First-principles data

[r2SCAN] Bi2Pd9Ti [P4/mmm, no. 123]: ΔHf = -0.4 eV/atom
[r²SCAN+U] CoFeCrO4 [P41]: electric field gradient (EFG) Vzz at chromium nuclei = -0.61 ×10²¹ V/m², quadrupole asymmetry parameter for chromium = 0.74, unsigned quadrupole coupling constant (QCC) of Cr = 2.21 MHz, highest NQR transition frequency for Cr = 1.20 MHz
[r²SCAN+rVV10] Cm(NO3)(SO4)·3H2O [P21/m]: E(VB) − E(VB−1) in the spin channel of the valence-band maximum = 0.01 eV
[r²SCAN+U shifted to the HSE06 gap] V3KFr2F12 [R-3, no. 148]: static index of refraction (electronic only) = 1.54, high-frequency dielectric constant ε∞ = 2.36, refractive index at a wavelength of 589 nm = 1.56, Δn(λ → ∞) = 0.038, birefringence Δn at 589 nm = 0.031, Vd = 29
[r2SCAN] HfPb3Na2S6 [C2/m, no. 12]: electron effective mass at 13° from the a axis = 0.42 m0, electron effective mass along the b axis = 0.94 m0, electron effective mass at 13° from the normal to the ab plane = 1.6 m0
[r2SCAN] MnNi2Ge [P4/mmm, no. 123]: ΔHf = -0.3 eV/atom
[HSE06] Eu4N2HBr [R-3m]: calculated minimum direct band gap = 0.68 eV
[r²SCAN+rVV10] YLaTe2 [R3m, no. 160]: ΔHf = -1.7 eV/atom
[r2SCAN] Ba3O2(AsO4) [Cmc21]: me* (DOS) = 2.8 m0, 300 K effective density of conduction-band states NC = 1.2e+20 cm^-3, spacing of the two lowest conduction bands in the spin channel of the CBM = 0.06 eV, spin splitting between the conduction band edges = 3.11 eV, mh* = 4.8 m0, mh* (DOS) = 5.7 m0
[r2SCAN] Pt2Zr2Ge [P4/mbm, no. 127]: interband part of Im ε(ω) at a photon energy of 3 eV = 19, interband part of Im ε(ω) at a photon energy of 5 eV = 9.8
[r2SCAN] NpPb2O5 [Immm, no. 71]: net spin moment = 0.0 μ_B/atom
[r2SCAN] CsClF4 [I4/mcm]: unsigned quadrupole coupling constant (QCC) of Cl = 149 MHz, highest NQR transition frequency for Cl = 74.7 MHz, electric field gradient (EFG) Vzz at fluorine nuclei = 23.7 ×10²¹ V/m², quadrupole asymmetry parameter for fluorine = 0.08
[r2SCAN] Zn6CuPt3 [P21/m, no. 11]: Pt-5d N(EF) per eV per Pt atom = 0.23, Cu-3d N(EF) per eV per Cu atom = 0.097, Zn-3d N(EF) per eV per Zn atom = 0.008
[r2SCAN] Fe13Ge2 [P-1]: elastic stiffness constant C24 = -17.4 GPa, elastic stiffness constant C25 = 7.7 GPa, elastic stiffness constant C26 = 32.8 GPa, elastic stiffness constant C34 = 5.4 GPa, elastic stiffness constant C35 = -38.9 GPa, elastic stiffness constant C36 = -0.4 GPa
[r2SCAN] NiFe [I41/amd, no. 141]: net spin moment = 1.8 μ_B/atom [measured: Fe0.5Ni0.5 (alloy, Fm-3m): saturation moment per atom 1.56 μB (single crystal, 300 K, disordered, volume magnetization)]
[r2SCAN] RhSbS [P213, no. 198]: r2SCAN-calculated gap in the absence of spin-orbit effects = 1.10 eV
[r²SCAN+rVV10] GaRb5As2 [R-3m, no. 166]: interband part of Im ε(ω) at a photon energy of 3 eV = 2.9, interband part of Im ε(ω) at a photon energy of 5 eV = 2.0
[r2SCAN] SnRu4Hf3 [Pmmm, no. 47]: product of resistivity and electron mean free path along the least favourable axis = 163 ×10⁻¹⁶ Ω m²
[r2SCAN] VLaN3 [P1, no. 1]: ⟨V_Bader⟩(La) = 19.9 Å³, ⟨V_Bader⟩(V) = 8.4 Å³, ⟨V_Bader⟩(N) = 14.6 Å³
[r2SCAN] Rb2TiP2O8 [P-3, no. 147]: electron mass m* in the basal (ab) plane = 2.7 m0
[r²SCAN+rVV10] CeNa5S4 [Immm, no. 71]: atomic volume = 25 Å3/atom
[r²SCAN+rVV10 shifted to the HSE06 gap] C5H5Br5 [P21/c, no. 14]: refractive index for 589 nm light polarised parallel to the b-axis = 1.82, index of refraction at 589 nm for light polarized 36° from the c-axis = 1.83, real part of the refractive index at 589 nm with the electric field 47° off the a axis = 1.91
[r2SCAN] Al8Pd2Sr [C2/m, no. 12]: 400–700 nm absorption cross section per volume of a sphere in water in the small-particle limit = 12 μm²/μm³, 700–1350 nm absorption cross section per volume of a sphere in water in the small-particle limit = 4.8 μm²/μm³
[r2SCAN] Pt2Y2Si3 [Cmcm, no. 63]: average QTAIM charge of Y = 1.68 e, average QTAIM charge of Pt = -1.28 e, average QTAIM charge of Si = -0.27 e
[r2SCAN] Mn8WZr3 [P1, no. 1]: Zr-4d N(EF) per eV per Zr atom = 0.85, W-5d N(EF) per eV per W atom = 1.25, Mn-3d N(EF) per eV per Mn atom = 0.61
[r2SCAN] Zr5CAs3 [P63/mcm, no. 193]: atomic volume = 17 Å3/atom
[r2SCAN] Cu6TlO8Br [Fm-3m, no. 225]: net μ_spin (SOC) = 1.98 μB per formula unit
[r2SCAN] ZnPt3Ca2 [R-3m, no. 166]: 400–700 nm absorption cross section per volume of a sphere in water in the small-particle limit = 18 μm²/μm³, 700–1350 nm absorption cross section per volume of a sphere in water in the small-particle limit = 5.2 μm²/μm³
[r2SCAN] Sn5In2Ca4 [P2/m, no. 10]: spectral reflectance R(λ) at 450 nm = 65 %, spectral reflectance R(λ) at 550 nm = 70 %, spectral reflectance R(λ) at 633 nm = 71 %, spectral reflectance R(λ) at 650 nm = 72 %
[r2SCAN] ZrFe6Ge6 [Immm]: product of resistivity and electron mean free path along the least favourable axis = 41.5 ×10⁻¹⁶ Ω m²
[r²SCAN shifted to the HSE06 gap] scheelite-type calcium wolframate: static index of refraction (electronic only) = 1.98, high-frequency dielectric constant ε∞ = 3.91, refractive index at a wavelength of 589 nm = 2.01, Δn(λ → ∞) = 0.042, birefringence Δn at 589 nm = 0.045, Vd = 38 [measured: refractive index 1.92 (tetragonal, anisotropic), electronic permittivity 3.65 (scheelite, in the basal plane), size of the birefringence 0.017 (scheelite, single crystal, natural gem mineral)]
[r2SCAN] Y2MgPt4Zn3 [P-4m2]: atomic volume = 18 Å3/atom